First-principles data

When the platinum-bismuth pair (PtSi–BiSi) in diamond cubic Si in Fd3̄m, cubic (charge 0, spin 1/2, about Cs symmetry, nucleus: Bi with 3 Si at 2.62 to 2.63 Å and 1 Pt at 2.65 Å, part of the defect, 2.65 Å from the atom with the most spin) is calculated with HSE (remark: the ground state is unsure; the isotropic part lacks core polarization), the principal hyperfine constant A of ²⁰⁹Bi with the least absolute value is 3413 MHz, the ²⁰⁹Bi hyperfine tensor eigenvalue middle in magnitude is 3428 MHz and the largest-magnitude principal value of the ²⁰⁹Bi hyperfine tensor is 3879 MHz.